Calculated properties

HSE06 run on O vacancy with added H near the interface of HfO2/SiO2 on Si(001) (model 2), 0.8 Å inside the amorphous SiO2 layer from interface 1, the top (001) Si face (remark: one site in one model; the passivant doesn't stay bonded at the defect; its depth differs with its charge; this method missed its lab check) finished: +1/-1 CTL with respect to the VBM of Si = 0.58 eV
HSE06 run on P on Si's site near the interface of Si4O5N2 on Si(001), 1.0 Å into the Si from interface 1 (remark: one site in one model; one charge is only metastable; this method missed its lab check) finished: +1/0 CTL with respect to the VBM of Si = 1.18 eV, +1/-1 CTL with respect to the VBM of Si = 1.14 eV
HSE06 run on nitrogen on the silicon site near the HfO2/silicon(001) interface, 1.8 Å into the silicon from its upper (001) interface with HfO2 (interface 1) (remark: one site in one model; a metastable level; includes a wider rearrangement of the stack; this method missed its lab check) finished: +1/0 CTL with respect to the VBM of Si = 0.18 eV
HSE06 run on an O vacancy near the interface of Hf0.5Zr0.5O2/SiO2 on Si(001), 1.1 Å into the amorphous Hf0.5Zr0.5O2 from interface 2, the first interface of SiO2 with Hf0.5Zr0.5O2, at a site bonded to 1 Hf + 2 Zr (remark: one site in one model; not converged with the cell's size; a lower structure may be missing; this method missed its lab check) finished: +2/0 CTL with respect to the VBM of Si = 0.94 eV, depth of the (+2/0) transition level below the Si conduction band edge = 0.18 eV, ε(+2/0) − E_VBM, a-SiO2 = 4.41 eV, CTL (+2/0) depth below the a-SiO2 CBM = 3.06 eV, ε(+2/0) − E_VBM, a-Hf0.5Zr0.5O2 = 4.06 eV, CTL (+2/0) depth below the a-Hf0.5Zr0.5O2 CBM = 1.25 eV
HSE06 run on N on Si's site near the interface of SiO2 on Si(001) (model 2), d_int = 3.1 Å (in Si, from interface #1) (remark: one site in one model; this method missed its lab check) finished: +1/0 CTL with respect to the VBM of Si = 0.18 eV, 0/-1 CTL with respect to the VBM of Si = 0.89 eV
HSE06 run on N vacancy decorated with 2 H atoms in the interfacial region of Si2N2O on Si(001), d_int = 0.2 Å (in Si, from interface #1) (remark: one site in one model; the passivant doesn't stay bonded at the defect; this method missed its lab check) finished: +1/0 CTL with respect to the VBM of Si = 0.90 eV
TASK run on vacant Si site near the boundary between Al2O3 and a Si(001) substrate, 1.8 Å into the Si from interface 2, the lower (001) face of Si against Al2O3, at a site bonded to 4 Si (remark: one site in one model; one charge is only metastable; the defect moves or rebonds away from this site; includes a wider rearrangement of the stack; not converged with the cell's size; the same calculation in HSE06 missed its lab check) finished: +2/0 CTL with respect to the VBM of Si = -0.62 eV
TASK run on vacant Si site near the boundary between Si3N4 and a Si(001) substrate, 1.2 Å on the Si side of interface 1, site with 2 N and 2 Si bonded neighbours (remark: one site in one model; one charge is only metastable; the defect moves or rebonds away from this site; includes a wider rearrangement of the stack; its rebonding leaves an atom further out short of a bond; the same calculation in HSE06 missed its lab check) finished: -1/-2 CTL with respect to the VBM of Si = 1.36 eV